Compound	Case	Method	Remark	Result
α-cristobalite SiO2(101) with 2.4 OSiMe3 and 2.4 OH per nm²	band of the rock of CH3 bonded to Si (the 2nd highest in wavenumber of 3 such; one mode per cell) at the reacting site before the step O-H* + HfCl4 → O-HfCl3* + HCl, 1.6 nm² cell	r²SCAN+rVV10	such values missed their lab check in r2SCAN+rVV10; one of several forms of this termination; less sure, as it couples to atoms that were held	wave number (harmonic) 737 cm⁻¹; harmonic wavenumber ν̃ of the deuterated analogue (D instead of H) 569 cm⁻¹
α-Al2O3(0001) (hydroxylated, bridging OH: 15.3 nm⁻²)	band of the rock of CH3 bonded to C (mixed with the twist of CH2 bonded to C and Zn; the higher in wavenumber of 2 such; one mode per cell) at the reacting site after the step O-SiMe3* + ZnEt2 → O-ZnEt* + SiMe3Et (earlier: SiMe3(NMe2) binds at O-H and loses NMe2 as HNMe2), A_cell = 1.4 nm²	rev-vdW-DF2	such values missed their lab check in r2SCAN+rVV10; the product may have lower forms	wave number (harmonic) 1217 cm⁻¹
hydroxylated monoclinic HfO2(-111) with terminal and bridging OH densities of 2.3 and 2.3 nm⁻² respectively	band of the symmetric W-F stretch of F bonded to W (one mode per cell) at the reacting site after the step O-H* + WF6 → O-WF5* + HF, A_cell = 1.3 nm²	DFT-PBEsol	such values missed their lab check in r2SCAN+rVV10; other bonds also changed, which the equation doesn't show; the product may have lower forms	wave number (harmonic) 700 cm⁻¹